## monoclinic SrCdB₂O₅ (C2/c, monoclinic)
PBE0 results
theoretical band gap: 5.8 eV

## Ca3TeSeS (P63mc)
r²SCAN+rVV10 results
magnetic moment: 0.0 μB per atom

## triclinic Cu₃O₂(O₂) (P-1, triclinic), (012) face
r²SCAN+U+rVV10 results
surface energy: 1.6 J/m²

## monoclinic CdIn₂O₂Br₄(301) surface (P2₁/c, monoclinic)
r²SCAN+rVV10 results
surface energy: 0.3 J/m²